DFT results

[MACE-MPA-0 (machine-learned potential)] Pd2Ni5 in #71: formation energy from the elements = 0.0 eV/atom
[MACE-MPA-0 (machine-learned potential)] FeIrNi2 in #25: formation energy from the elements = -0.1 eV/atom
[DFT (r2SCAN)] GeBi3SbTe7 in #156 (remark: doubtful: it includes the strain energy of another functional's geometry): formation energy from the elements = -0.2 eV/atom
[PW91] HfTi2ZrO8 in #25 (remark: doubtful: it includes the strain energy of another functional's geometry): formation energy from the elements = -3.3 eV/atom
[DFT-LDA] cubic aluminum antimonide: formation energy from the elements = -0.2 eV/atom; vs measured: formation enthalpy = -50.2 kJ/mol (zincblende, 300 K)
[RPBE] MoSiC2 in P-4m2: formation energy from the elements = 0.4 eV/atom
[DFT (PBE)] ordered Mg0.6Zn0.4O in #166: formation energy from the elements = -2.1 eV/atom
[DFT (PBEsol)] ordered Sc0.5Al0.5N in #187: formation energy from the elements = -1.6 eV/atom
[DFT-LDA] Ge2SbInTe5 in #156: formation energy from the elements = -0.1 eV/atom
[PBE+U] Mn2SWO7 in #4: formation energy from the elements = -2.0 eV/atom
[DFT (r2SCAN)] beta-cristobalite silica in #122: formation energy from the elements = -3.0 eV/atom; vs measured: SiO2 (α-quartz): formation enthalpy = -910.7 kJ/mol (298 K, assessed for consistency with phase equilibria)
[DFT-LDA] ZrReS3Te in #156 (remark: doubtful: it includes the strain energy of another functional's geometry): formation energy from the elements = -0.7 eV/atom